the aqueous cleavage of the Sn-O bond of Sn(OH)3-OZn(OH)(H2O)2 (a cluster model of an oxide of In, Ga, Zn or Sn, such as IGZO or ITO) by HF2⁻ (1 M etchant, 3 extra explicit solvent waters, competing path to the lowest found, bond from metal to incoming group forms first) was studied in LC-ωPBE-D3(BJ)/SMD//B3LYP-D4 (remark: this method missed its lab check; the metal has fewer neighbors than in many solids, so may react far more easily than its film; the metal may hold too few waters; ωB97M-V's barriers on metals are below measured ones; forms with a further bridge, which can be much lower, were left out), where its Gibbs energy barrier at 25 °C (largest rise from the reactants or any minimum reached first) equals 68.7 kJ/mol.

Within r²SCAN+rVV10//rev-vdW-DF2, splitting of chemisorbed H2O into adsorbed OH and a hydrogen adatom on Si-terminated WSi2(112) with the tetragonal structure (remark: not checked against measurements) is found to have a reaction energy (each species adsorbed separately) of -1.64 eV.

defect complex V_O + 2 H near the heterointerface of an amorphous SiO2 film on amorphous InGaZnO4 (at a depth of 1.6 Å in amorphous SiO2 from interface 1) was studied in HISS (remark: one site in one model; shallow levels aren't counted; the passivant doesn't stay bonded at the defect; includes a wider rearrangement of the stack; its depth differs with its charge), where its stable charge with the Fermi level at the VBM of amorphous InGaZnO4 equals 4 e and its stable charge with the Fermi level at the CBM of amorphous InGaZnO4 equals 2 e.

Within r²SCAN on r²SCAN+rVV10 geometries, an N atom (in H3N2; bonded to H and N, and to 2 Ru of the surface) of the adsorbed product of the step N2H4 → NHNH2* + H* (N2H4 dissociates at a bond to H) on O(2×2)/Ru(0001) surface with hcp-site O at 1/4 ML coverage (adsorbate coverage of 0.99 per nm²) (remark: the product may have lower forms) is found to have a Bader charge of N (ground state) of -0.72 e, a Bader charge of N (with the core hole, counting its charge) of -0.82 e and an adsorbate's gain of Bader electrons with the core hole (which overstates the charge transfer) of 0.69.

Within HSE06 ΔSCF, the mean line of the regular Si atoms inside the amorphous SiO2 in a stack of SiO2 on (111) silicon (remark: one small model of the interface; the frozen core made Si's shifts 12% too large in test molecules; includes this model's interface dipole) is found to have a core-level Si 2p binding-energy shift (relative to the mean line inside the Si) of 3.85 eV.

Within rev-vdW-DF2, Mo((CH3)3CN)2 adsorbed on Mo(110) (remark: a ligand is bound by another atom than usual) is found to have a net Bader charge on the adsorbate of -1.57 e, a work function change on adsorption (one adsorbate per 1.75 nm²) of -1.14 eV and a highest harmonic wavenumber of the adsorbate of 3001 cm-1.

Within RPBE//rev-vdW-DF2, the surface reaction SiH2Cl2(ads) → SiHCl2(ads) + H(ads) on Ni/Si-terminated NiSi(111) with 2.6 Si adatoms per nm² (cell cross-section 1.16 nm^2) (remark: the reactant is unbound in this method, so this means little) is found to have an activation barrier from the adsorbed reactant of 0.50 eV.

the hexagonal 4H polymorph of NdGaO3 (unstressed) was studied in r²SCAN+rVV10 (remark: not checked against measurements; the 4H hexagonal cell's phonons weren't tested), where its energy relative to the perovskite phase equals 542.5 meV per formula unit.

An O atom (in C6H19AlHfN3O2; bonded to H and Al; accepting an H bond from O) of the adsorbed product of the step Al-O-H* + Hf(NMe2)4 → Al-O-Hf(NMe2)3* + HNMe2 (earlier: AlMe3 monomer binds at O-H and loses Me as CH4, then H2O replaces the grafted group's Me with OH, releasing CH4 (twice)) on α-cristobalite SiO2(101) with 4.9 single silanols per nm² (coverage 0.61 per nm²) was studied in PBEsol ΔSCF on r²SCAN+rVV10 geometries (remark: its lab check passed, but had no case like this; the product may have lower forms), where its core-level O 1s binding energy (from the vacuum level of the adsorbate-free surface, calibrated to one measured line) equals 537.95 eV and its core-level O 1s binding-energy shift (relative to the substrate's own line) equals 0.01 eV.

the Σ59 (7-13)[11-2] symmetric tilt grain boundary in bcc W was studied in DFT-PBEsol (remark: not checked against measurements), where its work of separation equals 5.23 J/m².

Within a collision-limit estimate on ωB97M(2)//PBE0-D3(BJ), the gas-phase reaction SeH2 → SeH + H (remark: not checked against measurements) is found to have a log10 of an upper bound on the high-pressure rate constant in s⁻¹ (200 °C) of -20.3, a log10 of an upper bound on the high-pressure rate constant in s⁻¹ (300 °C) of -14.0 and a log10 of an upper bound on the high-pressure rate constant in s⁻¹ (400 °C) of -9.5.

gaseous [BH2(NEtMe)]2 was studied in PBE0-D3(BJ), where its B-H distance (centre to ligand) equals 1.207 Å, its B-N distance (centre to ligand) equals 1.596 Å, its intrinsic atomic orbital charge on the central B equals -0.11 e, its Bader charge on the central B equals 1.97 e and its distance between the two central atoms equals 2.172 Å.